Computed values

Within r2SCAN+rVV10, PbC10N2H8Br2 (C2/m) is found to have a hole mass (at 15° from c) of 1.3 m_e, a hole mass (along b) of 5.3 m_e and a hole mass (at 15° from the normal to the bc plane) of 7.4 m_e.
Within r2SCAN+rVV10, NbSeBr3 (P2/c) is found to have a hole mass (at 17° from a) of 1.4 m_e, a hole mass (at 17° from the normal to the ab plane) of 2.2 m_e and a hole mass (along b) of 5.6 m_e.
Within r2SCAN, LaNiIO6 (P312) is found to have a hole mass (in the ab plane) of 7.6 m_e and a hole mass (along c) of 49 m_e.
AgCoCl4 (P2/c) was studied in r2SCAN+U+rVV10, where its hole mass (at 3° from c) equals 1.1 m_e, its hole mass (along b) equals 2.5 m_e and its hole mass (at 3° from the normal to the bc plane) equals 5.9 m_e.
Within r2SCAN+rVV10, Ba5SnTe6 (C2/m) is found to have a hole mass (at 3° from [10−1]) of 2.0 m_e, a hole mass (at 3° from [101]) of 4.8 m_e and a hole mass (along b) of 7.0 m_e.
Within r2SCAN+rVV10, Rb3NdBi2Se6 (C2/m) is found to have a hole mass (along a) of 0.72 m_e, a hole mass (along b) of 0.76 m_e and a hole mass (normal to the ab plane) of 21 m_e.
Ba3As2S8 (P2_1/c) was studied in r2SCAN+rVV10, where its hole mass (along b) equals 0.45 m_e and its hole mass (along c) equals 3.2 m_e.
Within r2SCAN+rVV10, CsCd5Cl11 (C2/m) is found to have a hole mass (along b) of 0.69 m_e and a hole mass (along a) of 3.4 m_e.